Simulation summary

We ran r²SCAN+rVV10 on the reaction Mo(MeCp)(CO)2(NO) → Mo(MeCp)(CO)2* + NO* (Mo(MeCp)(CO)2(NO) = dicarbonyl(methylcyclopentadienyl)(nitrosyl)molybdenum) on bare Ru(0001) (1.01 nm² cell) and found that its q_Bader of the reacting Ru atom at the transition state is 0.23 e, its q_Bader of the reacting Mo atom at the transition state is 1.35 e and its q_Bader of the reacting N atom at the transition state is -0.42 e. When an In atom (bonded to 5 O; to 6 O without the defect; 2.60 Å from the defect) at an O vacancy (charge +2; the missing O was bonded to 3 In and 1 Ga; nearest metals Ga at 2.2 Å, In at 2.2 Å, In at 2.3 Å, In at 2.6 Å and Ga at 3.4 Å) in InGaZnO4 in the amorphous phase is calculated with LAK on r²SCAN geometries (remark: such values missed their lab check, which had only other elements; a learned potential made the glass; the sign means little, as η is near 1), the C_Q (e²qQ/h) of ¹¹⁵In is 289 MHz. When a C atom (in C10H24MoN3; bonded to 3 H and C; one of 6 alike) of the adsorbed product of the step O-H* + Mo(NtBu)2(NMe2)2 → O-Mo(NtBu)2(NMe2)* + HNMe2 on α-cristobalite SiO2(101) with 4.9 single silanols per nm² (coverage 0.61 per nm²) is calculated with HSE06 ΔSCF on r²SCAN+rVV10 geometries (remark: not checked against measurements; the product may have lower forms), the core-level C 1s binding-energy shift (relative to C bonded to 3 H and C in gaseous Mo(NtBu)2(NMe2)2) is 0.07 eV. We ran DFT (r2SCAN) on the (B_Si–Bi_Si) defect complex in Si (charge 0, C3v symmetry, local vibrational mode: the only one, 2-fold degenerate) and found that its fraction of the mode's kinetic energy localized on the defect's B atom is 0.79, its mode KE fraction on one Si at 2.07 Å from defect B (max. of 3 values) is 0.07, its kinetic energy fraction of the mode localized on the 2nd largest contributor of the 3 Si neighbors at 2.07 Å from the defect B is 0.07 and its squared amplitude of the normalised mass-weighted eigenvector on a Si atom 2.07 Å from the defect B, 3rd largest of 3 such values is 0.07. We ran one-shot HSE06 on r²SCAN+rVV10 orbitals and geometries on a slab model of the orthorhombic Pca21 HfO2 (110) surface (free-standing, 8 cation layers) (polar axis c, with 1 H2O taken up on each face per 36 Å² cell) (remark: not checked against measurements; sensitive to the arrangement of H; the k-mesh can miss a band edge) and found that its mean ionization potential (IP) of the top and bottom surfaces is 7.05 eV, its electron affinity E_vac − EC (avg. of both sides) is 1.17 eV and its calculated electronic band gap (counting any surface states) is 5.9 eV. We ran DFT (r2SCAN) on the F_i defect in Ge and found that its nearest-neighbour distance dNN of F (neighbour: Ge), charge +1 is 1.92 angstrom. We ran ωB97M(2)//PBE0-D3(BJ) on the gas-phase reaction InH2(NEt2) → InH + HNEt2 (remark: not checked against measurements) and found that its enthalpy of activation, ΔH‡, at T = 298 K for one step is 196.3 kJ/mol. When aqueous-phase Si-N cleavage by HF + AcOH in Si(OH)3-NHSiH3 (SiN cluster model) (3 further explicit waters, etchant at 1 mol/L, its parts already together, associative path) is calculated with ωB97M-V/C-PCM//B3LYP-D4 (remark: this method missed its lab check; the change with temperature is unreliable; ωB97M-V's Si-N barriers are far below those from measured etch rates), the log10 k (Eyring, per bond, k in s⁻¹, 80 °C, 1 M preassociated etchant) is 5.7. When the band of the bend of NH bonded to two Si (one mode per cell) at the reacting site after the step N-MoF5* + N2H4 → N-MoF4(NHNH2)* + HF (earlier: MoF6 binds at N-H and loses F as HF; one surface proton had also moved) on β-Si3N4(0001) functionalized with NH2 at 6.0/nm² and NH at 6.0/nm² (1.5 nm² cell) is calculated with r²SCAN+rVV10 (remark: not checked against measurements; the product may have lower forms), the infrared band strength per cell for out-of-plane polarisation is 1.3 km/mol. We ran PBEsol ΔSCF on r²SCAN+rVV10 geometries on a Cl atom (bonded to Al and 2 Ru of the surface) of reacted ClF3 (split into Cl (on Al and Ru), F (on Al and Ru) and 2 × F (on Al)) on bare RuAl(110) surface (coverage 1.00 per nm²) (remark: its lab check passed, but had no case like this; other products may be lower) and found that its Cl 2p3/2 binding energy (referenced to the Fermi level, calibrated to one measured line) is 198.89 eV. We ran DFT (r2SCAN) on a Ga atom (bonded to 4 O; 3.89 Å from the defect) at an O vacancy holding one H (charge +1; as H on metal; the missing O was bonded to 2 In and 2 Zn; nearest metals Zn at 2.0 Å, In at 2.2 Å, Zn at 2.2 Å, In at 2.3 Å and Ga at 3.7 Å) in amorphous In-Ga-Zn oxide (In:Ga:Zn = 5:1:6) (remark: not checked against measurements; a learned potential made the glass; without the cell's charged background, about 0.2 eV higher per unit of positive charge; with the core hole its sign may differ) and found that its initial-state Ga 1s core-level binding energy shift relative to the Ga average in the defect-free film is -0.12 eV and its ΔEB(Ga 1s, initial state) with respect to the same site in the defect-free cell is 0.04 eV. We ran DFT (LDA) on tetragonal (P42/nmc) ZrO2 with La on 6.25% of the cation sites and Nb on 6.25% of the cation sites (stress-free, one quasi-random Zr28La2Nb2O64 cell) (remark: the same calculation in r2SCAN+rVV10 missed its lab check) and found that its mean static dielectric constant at fixed strain is 41.3, its minimum principal static dielectric constant (clamped, constant strain) is 26.1, its intermediate principal static dielectric constant (strain-clamped) is 37.4 and its greatest principal value of the static relative permittivity tensor at zero strain change is 60.5. We ran rev-vdW-DF2 on CH3N(CH2)CH3 on W(110) and found that its smallest bond length between C of the adsorbate and W of the surface is 2.29 angstrom, its smallest bond length between N of the adsorbate and W of the surface is 2.25 angstrom and its longest C–N bond in the adsorbed species is 1.51 angstrom.